First-principles data

Ta5Mo3 (P4/mmm) by r2SCAN meta-GGA -> formation enthalpy -0.2 eV/atom
RbAg2Pb2F7 (Immm) by r2SCAN meta-GGA -> formation enthalpy -2.1 eV/atom
Au₂GePdSr (Imm2, #44) by r2SCAN meta-GGA -> formation enthalpy -0.6 eV/atom
CrFe₃Li₃O₈ (C2/m, #12) by r2SCAN+U -> formation enthalpy -1.9 eV/atom
Al₇Au₂Sr₃ (R3̄m, #166) by r2SCAN meta-GGA -> formation enthalpy -0.4 eV/atom
AuCu₄Sn (F4̄3m, #216) by r2SCAN meta-GGA -> formation enthalpy 0.0 eV/atom
La₅RhSe₄ (I4/mmm, #139) by r2SCAN+rVV10 -> formation enthalpy -1.9 eV/atom
Al₃CHf₅ (P6₃/mcm, #193) by r2SCAN meta-GGA -> formation enthalpy -0.5 eV/atom